Calculated properties

Compound	Space group	Case	Theory	Remark	Result	observed
Sc-Pt compound Sc2Pt	Pnma, no. 62	(0 0 1) surface plane, t_film = 12.4 Å	PBEsol	doubtful: it includes the strain energy of another functional's geometry	surface energy 1.54 J/m²	-
Ge3SiSn2	P3m1, no. 156	neutral vacancy on the Sn sublattice (V_Sn) (site 2 of 2), 24-atom cell, chemical potentials of the pure elements	SevenNet-l3i5 (machine-learned potential)	-	formation energy 1.29 eV	-
AsCsFe2Si(1 0 0) surface	I4mm, no. 107	t_film = 5.5 Å	PBEsol	-	work function 2.71 eV	-
hexagonal close-packed nickel(0001) surface	-	t_film = 8.2 Å	PBE	-	surface energy 1.83 J/m²	Ni (Fm-3m): mean surface energy = 2.28 J/m² (solid-vapor surface)
titanium tantalum niobium boride (Ti2TaNbB8)	Pmmm, no. 47	neutral interstitial H atom (H_i), 24 atoms per supercell	PBEsol	-	largest shift of a host atom 0.033 Å	-
In2PSb	P3m1	neutral In vacancy (next to 1 P and 3 Sb), 36-atom cell	LDA	doubtful	density of states within about 0.4 eV of the Fermi level 0.199 states/eV per atom	-
PbGeO4	Cmmm	(010) surface, 6.9 Å film	PBE	-	electron affinity 7.21 eV	-
BMgNaO3	C2/c, no. 15	Pb replacing Na (Pb_Na), site fraction 1/6	PBEsol	-	substitution energy 3.75 eV	-